Simulation summary

O-site F dopant in low-density a-InGaZnO4 (4.75 g/cc), O position with first-shell Ga at 1.83, 1.85 Å and Zn at 1.90 Å in the undefected host, E_F at the CB minimum, (1/2)F2 and (1/2)O2 as energy references; r2SCAN (remark: a learned potential made the glass; not checked against measurements; one site in one model; in a larger cell the conduction band may take its electrons); formation energy in charge state -1: 0.38 eV